Calculated properties

PBEsol run on Al₃N₂As (I4̄m2), ε_biax = -0.75% in the (001) plane finished: mean atomic volume = 13.7 Å3/atom
HSE06 run on Fe₄CoNi₁₅ (P4/mmm) finished: net magnetic moment μ = 1.40 μB per atom
LDA run on CaZnAsI (R3̄m) finished: mean atomic volume = 25.7 Å3/atom
r2SCAN run on La2Ir5PtCd (Cm), at 20 GPa finished: calculated band gap = 0.00 eV
PBEsol run on AlS (Pnnm) finished: mean atomic volume = 22.6 Å3/atom
r2SCAN run on CsRbNaYCl₆ (F4̄3m), ε_biax = -1.6% in the (001) plane finished: mean atomic volume = 29.7 Å3/atom
r2SCAN run on V₆ReMn (Cmmm) finished: ρ = 8.730 g cm⁻³, average nearest-neighbor distance ⟨dNN⟩ = 2.541 Å, lattice constant a = 5.891 Å, b = 11.96 Å, unit-cell edge length c = 2.952 Å, mean distance between the rhenium site and the 8 closest atoms = 2.572 Å
r2SCAN+rVV10 run on Ba2NiCu3Si2 (P3m1) finished: mean atomic volume = 20.5 Å3/atom
PET-OMat-S (machine-learned potential) run on Ta2Nb3Ti2 (R-3m) (remark: without LO-TO splitting) finished: highest phonon wavenumber at q = 0 (without LO–TO splitting) = 190 1/cm
HSE06 run on Ti₃HfCN₃ (P4/mmm) finished: elastic tensor component C33 = 548.7 GPa, elastic tensor component C44 = 187.9 GPa, Voigt-Reuss-Hill Poisson ratio ν_VRH = 0.219, longitudinal acoustic velocity (polycrystalline average) = 8.511 km s⁻¹, polycrystalline shear wave velocity = 5.106 km s⁻¹, Debye temperature ΘD from the average sound velocity = 776.8 K
PBEsol run on Sc2BC2 (I4/mmm), -0.75% biaxial strain in the (001) plane finished: lowest q = 0 optical phonon frequency ν_opt (minus sign if imaginary) = 213.9 1/cm
PBEsol run on MnNi₅Fe₂ (I4/mmm), ε_biax = -3% in the (001) plane finished: lattice constant a = 3.403 Å, unit-cell edge length c = 14.50 Å, ρ = 9.100 g cm⁻³, average nearest-neighbor distance ⟨dNN⟩ = 2.406 Å, shortest bond length from Ni to its first coordination sphere = 2.406 Å, longest Ni bond length in the first coordination shell = 2.498 Å
HSE06 run on YbLa2O4I (P4/mmm), +2% biaxial strain in the (001) plane finished: lattice constant a = 4.089 Å, unit-cell edge length c = 9.581 Å, ρ = 6.654 g cm⁻³, average nearest-neighbor distance ⟨dNN⟩ = 2.489 Å, shortest bond length from I to its first coordination sphere = 3.796 Å, longest I bond length in the first coordination shell = 4.089 Å
LAK run on PbMg₂Cl₆ (P3̄1m) finished: lowest photon energy hν with α ≥ 10 μm⁻¹ = 5.009 eV, reflectance at 589 nm = 9.323 %, real part of the complex refractive index at 589 nm = 1.879, optical extinction coefficient at a wavelength of 589 nm = 0.000, real part of the complex refractive index at 193 nm = 1.831, optical extinction coefficient at a wavelength of 193 nm = 1.363
MACE-MPA-0 (machine-learned potential) run on KDyTe₂ (R3̄m) (remark: without LO-TO splitting) finished: highest phonon wavenumber at q = 0 (without LO–TO splitting) = 142 1/cm
LDA+U run on Pr₃Sn (Pm3̄m) finished: D(E) averaged from about 0.2 eV below to about 0.2 eV above EF = 1.802 states/eV per atom, average Fermi velocity = 1.619 10⁵ m/s, spin polarisation of the electronic states near the Fermi level = 59.81 %, largest single-site spin moment (m_max) = 2.813 μB